Calculations on the (100) surface of TaNb7 in I4/mmm (6.9 Å film) with r²SCAN+SOC (remark: doubtful: it includes the strain energy of another functional's geometry) yield a γ_surf of 2.28 J m⁻².